At the PET-OMat-S (machine-learned potential) level, FeCoPtNi (space group Pmmm, no. 47) shows a G<sub>VRH</sub> of 96.33 GPa and an aggregate Young's modulus Y (VRH) of 245.1 GPa.
According to HSE06@PBE, In4Se3S (space group P3m1) (-1.5% biaxial strain in the (0001) plane) has a calculated lowest direct band-gap energy E<sub>dir</sub> of 1.398 eV.
According to PET-OMat-S (machine-learned potential), Y<sub>4</sub>Sc<sub>3</sub>AlN<sub>8</sub> (space group P2/m, no. 10) has a G<sub>VRH</sub> of 111.2 GPa, an aggregate Young's modulus Y (VRH) of 273.4 GPa, a ν<sub>H</sub> of 0.230, a longitudinal wave speed c<sub>L</sub> in a polycrystal of 7.868 km/s, a v<sub>t</sub> (polycrystal) of 4.662 km/s and a Debye temperature (elastic) of 657.6 K.
According to AM05, CdPbSb<sub>2</sub> (space group P-4m2, no. 115) (at 2 GPa) (remark: doubtful) has an electronic DOS in a window of about ±0.2 eV centered on the Fermi energy of 0.165 states/eV per atom.